At the B2GP-PLYP-D3(BJ)//ωB97X-D3(BJ) level, the gas-phase dissociation ZrCl3(hmds) → ZrCl3 + hmds (hmds: bis(trimethylsilyl)amido) (remark: not checked against measurements) shows a bond dissociation energy at 0 K of 4.94 eV.

According to HSE06, N_O in monoclinic zirconia (space group P2_1/c, No. 14) (on the O site with 3 Zr neighbours at a mean 2.09 Å, net spin 1 μB at charge +4 and 0 μB at charge +3, in a metastable form at charge +4) (remark: it has rearranged away from the named sites; one charge is never the lowest (negative U); the spin is unsure) has a mass-weighted displacement ΔQ between the charge states (+4/+3) of 2.19 amu^½ Å and a largest displacement of an atom between the charge states (+4/+3) of 0.16 Å.